compound  space group  theory  result
HgCuAgSiS4  I-4  Boltzmann equation in r²SCAN  r2SCAN coherence fraction κC/(κP + κC) at 300 K 18.03 %; highest-to-lowest directional ratio of lattice thermal conductivity κl at 300 K obtained by solving the BTE with r2SCAN force constants 1.75; lowest directional κL at 300 K (r2SCAN, phonon BTE) 0.52 W/mK; mean relative phonon linewidth at 300 K (r2SCAN) 5.1 %; Tr(κL)/3 at 300 K from DFT (r2SCAN) and the Boltzmann transport equation 0.78 W/mK
Cu2SiTe2Se  Cmc21  Boltzmann equation in r²SCAN  r2SCAN coherence fraction κC/(κP + κC) at 300 K 1.92 %; highest-to-lowest directional ratio of lattice thermal conductivity κl at 300 K obtained by solving the BTE with r2SCAN force constants 1.07; lowest directional κL at 300 K (r2SCAN, phonon BTE) 4.82 W/mK; mean relative phonon linewidth at 300 K (r2SCAN) 1.5 %; Tr(κL)/3 at 300 K from DFT (r2SCAN) and the Boltzmann transport equation 4.97 W/mK
Cu2InGaS4  I-42m  Boltzmann equation in r²SCAN  r2SCAN coherence fraction κC/(κP + κC) at 300 K 1.52 %; highest-to-lowest directional ratio of lattice thermal conductivity κl at 300 K obtained by solving the BTE with r2SCAN force constants 1.23; lowest directional κL at 300 K (r2SCAN, phonon BTE) 7.17 W/mK; mean relative phonon linewidth at 300 K (r2SCAN) 2.2 %; Tr(κL)/3 at 300 K from DFT (r2SCAN) and the Boltzmann transport equation 8.26 W/mK
SnFeAg2Se4  I-42m  Boltzmann equation in r²SCAN  r2SCAN coherence fraction κC/(κP + κC) at 300 K 11.09 %; mean relative phonon linewidth at 300 K (r2SCAN) 6.1 %